Calculated properties

Q: What does r2SCAN + transition-state theory with r2SCAN vibrations give for W vacancies on Si-terminated WSi₂(112) (C11b) (top atoms rearranged into the most stable geometry found in the bulk-terminated surface cell) (remark: this method missed its lab check on pure metals' adatoms; its lowest form is Si vacancy plus W vacancy plus Si adatom; a lower path may exist; may depend on the cell's size; this form of the face wouldn't be stable in equilibrium; may not be converged with the cell's size; an unusually large prefactor, for which the harmonic approximation is untested)?
A: The log10 of the surface mass-transport diffusivity δD in cm³/s at 100 °C (across [11-1], stoichiometric crystal) is -84.0, the log10 of the surface mass-transport diffusivity δD in cm³/s at 300 °C (across [11-1], stoichiometric crystal) is -56.7 and the log10 of the surface mass-transport diffusivity δD in cm³/s at 400 °C (across [11-1], stoichiometric crystal) is -49.2.